DFT results

With MS-PBEl, we obtain for Hf2Zr2S3O3 in Cm (remark: doubtful: it includes the strain energy of another functional's geometry) an energy of mixing from HfZrS3 and HfZrO3 in the C2/m structure of 61.54 meV/atom.